PtTe2 [R-3m] | r2SCAN+rVV10 | shear modulus G 19 GPa | tensile modulus 50 GPa
Ba-Ca-Au compound BaCaAu4 [P6/mmm, No. 191] | the Boltzmann equation for a metal (r2SCAN, scaled by Ziman's formula, with PBEsol's spin-orbit correction) | ρph(77 K) from Ziman's formula (r2SCAN, with any SOC correction) 5.36 μΩ-cm
bismuth manganese titanium oxide Bi2MnTiO6 [P1, No. 1] | r2SCAN+U (remark: with spin-orbit coupling) | decomposition energy ΔEd (compound minus competing phases) 32 meV atom⁻¹
scandium boride ScB3 [P6/mmm, No. 191] | r²SCAN | net magnetic moment μ 0.0 Bohr magnetons per atom